* Sb₂Te₃, Sb primary knock-on atom (PKA), tetradymite structure, bonded to 6 Te, 140-atom cell at 0 K, at r2SCAN+rVV10's lattice, kicked along [-1 0.39 0.61 0.14], 19° from pointing at a bonded neighbour, on a line that passes 1.0 Å from the Te atom 2.8 Å ahead, one trajectory after a recoil of 20.6 eV: r²SCAN molecular dynamics recoil atom kinetic energy after 6.94 fs 20.15 eV, recoil atom kinetic energy after 10.94 fs 19.20 eV, recoil atom kinetic energy after 15.07 fs 17.25 eV, recoil atom kinetic energy after 24.51 fs 9.08 eV, recoil atom kinetic energy after 34.26 fs 4.67 eV, recoil atom kinetic energy after 52.62 fs 4.13 eV
* GaSb in F-43m, recoiling Sb atom, bonded to 4 Ga, 144-atom cell at 0 K, kicked along [0.17 -1 0.01], 48° from pointing at a bonded neighbour, on a line that passes 1.8 Å from the Ga atom 4.8 Å ahead, one trajectory after a recoil of 15.7 eV: r²SCAN molecular dynamics recoil atom kinetic energy after 862.52 fs 1.17 eV, recoil atom kinetic energy after 1289.81 fs 0.12 eV
* Si₂N₂O, Si primary knock-on atom (PKA), sinoite structure, axes c < b < a, bonded to 3 N and 1 O, 200-atom cell at 0 K, kicked about 3° off [010], 31° from pointing at a bonded neighbour, on a line that passes 0.9 Å from the N atom 1.5 Å ahead, one trajectory after a recoil of 51.4 eV: r²SCAN molecular dynamics recoil atom kinetic energy after 3.6 fs 40.28 eV, recoil atom kinetic energy after 4.84 fs 33.10 eV, recoil atom kinetic energy after 7.62 fs 25.56 eV, recoil atom kinetic energy after 10.89 fs 21.41 eV, recoil atom kinetic energy after 16.4 fs 16.78 eV, recoil atom kinetic energy after 24.82 fs 13.97 eV
* MoS₂, S primary knock-on atom (PKA), 2H polytype, bonded to 3 Mo, 150-atom cell at 0 K, at r2SCAN+rVV10's lattice, kicked along [-1 0.04 0.96 0.42], 4° from pointing at a bonded neighbour, on a line that passes 0.2 Å from the Mo atom 2.4 Å ahead, one trajectory after a recoil of 24.8 eV: r²SCAN molecular dynamics recoil atom kinetic energy after 3.71 fs 22.53 eV, recoil atom kinetic energy after 5.69 fs 18.07 eV, recoil atom kinetic energy after 7.98 fs 9.11 eV, recoil atom kinetic energy after 12.42 fs 0.70 eV, recoil atom kinetic energy after 18.01 fs 7.18 eV, recoil atom kinetic energy after 26.3 fs 7.63 eV
* InGaAs2, recoiling Ga atom, CuAu-ordered zinc blende structure, bonded to 4 As, 144-atom cell at 0 K, kicked along [0.79 -1 -0.08], 30° from pointing at a bonded neighbour, on a line that passes 0.6 Å from the Ga atom 4.1 Å ahead, one trajectory after a recoil of 13.1 eV: r²SCAN molecular dynamics recoil atom kinetic energy after 59.08 fs 3.36 eV, recoil atom kinetic energy after 89.02 fs 1.24 eV, recoil atom kinetic energy after 128.94 fs 0.57 eV, recoil atom kinetic energy after 196.44 fs 0.23 eV, recoil atom kinetic energy after 293.42 fs 0.07 eV, recoil atom kinetic energy after 435.81 fs 0.03 eV
* WS₂, W primary knock-on atom (PKA), 2H polytype, bonded to 6 S, 150-atom cell at 0 K, at r2SCAN+rVV10's lattice, kicked about 3° off [-1010], 38° from pointing at a bonded neighbour, on a line that passes 1.5 Å from the S atom 1.9 Å ahead, one trajectory after a recoil of 32.6 eV: r²SCAN molecular dynamics (remark: may be off, as a trajectory didn't conserve energy well) recoil atom kinetic energy after 97.92 fs 0.83 eV, recoil atom kinetic energy after 139.74 fs 1.18 eV, recoil atom kinetic energy after 208.82 fs 0.37 eV, recoil atom kinetic energy after 312.97 fs 0.30 eV, recoil atom kinetic energy after 472.44 fs 1.16 eV, recoil atom kinetic energy after 706.75 fs 0.25 eV
* WSe₂, Se primary knock-on atom (PKA), 2H polytype, bonded to 3 W, 168-atom cell at 0 K, at r2SCAN+rVV10's lattice, kicked about 3° off [11-20], 47° from pointing at a bonded neighbour, on a line that passes 0.2 Å from the Se atom 3.3 Å ahead, one trajectory after a recoil of 29.7 eV: r²SCAN molecular dynamics recoil atom kinetic energy after 6.63 fs 27.79 eV, recoil atom kinetic energy after 8 fs 26.94 eV, recoil atom kinetic energy after 12.24 fs 23.66 eV, recoil atom kinetic energy after 18.44 fs 17.94 eV, recoil atom kinetic energy after 28.74 fs 5.81 eV, recoil atom kinetic energy after 41.1 fs 4.92 eV
* AlAs in F4̄3m, Al primary knock-on atom (PKA), bonded to 4 As, 144-atom cell at 0 K, kicked along [1 1 0.17], 28° from pointing at a bonded neighbour, on a line that passes 0.5 Å from the Al atom 4.0 Å ahead, one trajectory after a recoil of 17.2 eV: r²SCAN molecular dynamics recoil atom kinetic energy after 404.48 fs 0.24 eV
* HfO₂, O primary knock-on atom (PKA), monoclinic baddeleyite structure, axes a < b < c, β = 99°, bonded to 3 Hf, 192-atom cell at 0 K, kicked along [0.28 -0.91 -1], 45° from pointing at a bonded neighbour, on a line that passes 0.3 Å from the O atom 2.5 Å ahead, one trajectory after a recoil of 39.1 eV: r²SCAN molecular dynamics (remark: the pseudopotentials are a few % off in the closest collision) recoil atom kinetic energy after 27.53 fs 0.34 eV, recoil atom kinetic energy after 41.39 fs 0.11 eV, recoil atom kinetic energy after 61.7 fs 0.39 eV, recoil atom kinetic energy after 92.96 fs 1.27 eV, recoil atom kinetic energy after 140.1 fs 0.12 eV, recoil atom kinetic energy after 209.31 fs 0.01 eV
* BN in F4̄3m, B primary knock-on atom (PKA), bonded to 4 N, 184-atom cell at 0 K, kicked along [-1 1 0.2], 43° from pointing at a bonded neighbour, on a line that passes 0.3 Å from the B atom 2.5 Å ahead, one trajectory after a recoil of 117 eV: r²SCAN molecular dynamics recoil atom kinetic energy after 23.14 fs 0.26 eV, recoil atom kinetic energy after 33.89 fs 0.40 eV, recoil atom kinetic energy after 51.09 fs 3.85 eV, recoil atom kinetic energy after 77.07 fs 1.91 eV, recoil atom kinetic energy after 114.93 fs 0.98 eV, recoil atom kinetic energy after 171.02 fs 0.56 eV